With r2SCAN+rVV10, we obtain for a (011)-oriented monoclinic caesium tin chloride surface (outermost layer Cl, subsurface Cl and 2 Cs) a surface energy γ of 0.23 J m⁻². With DFT-r2SCAN, we obtain for a (0001)-oriented hexagonal SrCuAs surface (space group P6_3/mmc) (outermost layer a half layer of Sr, subsurface CuAs) (remark: The ionisation energy lies outside the usual range, so it may be wrong) a surface energy γ of 1.08 J m⁻².